LC-ωPBE gives a Ge dangling bond (backed by three Ge) near the interface of GeO2 on Ge(001) (1.5 Å into the Ge from interface 2, total charge 0, reaction: Ge• + H2O → Ge-OH + H) (remark: one path at one site in one model; not checked against measurements) an energy change from the isolated neutral dangling bond and gaseous H2O to the initial state of 0.02 eV.
RPBE predicts that a threefold-coordinated Si atom with one dangling bond and three Si neighbours, near the interface between HfSiO4 and Si(001) (0.5 Å into the Si from interface 2, the lower (001) face of Si against HfSiO4, total charge 0, reaction: Si• + H2O → Si-OH + H) (remark: one path at one site in one model; the released atom ends up bonded, not free; an end point may not be fully relaxed; the path dips below its start; not checked against measurements) has an energy change from the isolated neutral dangling bond and gaseous H2O to the initial state of 0.32 eV.